Computed values

Calculations on the C interstitial at the 48.9° asymmetric Σ51 (1 -4 0)/(-10 -2 7) grain boundary in bcc Mo (rank 10 among 123 sites, lowest MLIP energy first, solute density 0.81 nm⁻²) with RPBE (remark: not checked against measurements; the solute changed the boundary's structure) yield an E_seg relative to the most stable site in bulk Mo (negative if bound) of -1.83 eV.